Compound, Symmetry, Case, Functional, Result
CuK2Se4V, No. 70, -, r2SCAN+rVV10, formation energy per atom -1.04 eV atom⁻¹
Br5Mg2PZn2, No. 11, -, r2SCAN meta-GGA, shear modulus 15 GPa; modulus of elasticity in tension 39 GPa
Al2B2Mn3, No. 65, -, r2SCAN meta-GGA, incompressibility 119 GPa
NdO4Ta, No. 14, -, HSE06 hybrid DFT, crystallographic density D_x 8.15 g/cm3; energy relative to the most stable decomposition products 15 meV/atom
CuLi2S4Si, No. 31, -, r2SCAN meta-GGA, shear modulus 14 GPa; modulus of elasticity in tension 38 GPa
NbO8Sb3, No. 7, -, G0W0 with spin-orbit coupling, computed band-gap energy 3.64 eV
Pt3Sc4Sn, No. 123, -, RPBE, N adsorption energy (RPBE) -1.01 eV
Mo3N4W, No. 36, (041) slab, r2SCAN meta-GGA, surface formation energy 2.36 J m-2
CuNiO2, No. 141, -, r2SCAN meta-GGA, shear modulus 75 GPa; modulus of elasticity in tension 199 GPa
O25VW8, No. 2, -, r2SCAN meta-GGA, energy relative to the most stable decomposition products 19 meV/atom; DOS(E_F) 0.13 per eV per atom
Fe3NiP3, No. 62, (001) slab, RPBE, adsorption energy of OH calculated with the RPBE functional -0.41 eV
Bi2Cd3F10O, No. 1, -, r2SCAN+rVV10, formation energy per atom -2.44 eV atom⁻¹
Cr2F7Sn, No. 3, -, r2SCAN meta-GGA, incompressibility 31 GPa
AlGaLa2O6, No. 148, -, r2SCAN meta-GGA, formation energy per atom -3.29 eV atom⁻¹
Pd2Cd5, Ibam, -, r2SCAN meta-GGA, V/N 19.1 Å³ per atom
GeInN3Zn, No. 4, -, r2SCAN meta-GGA, shear modulus 80 GPa; modulus of elasticity in tension 206 GPa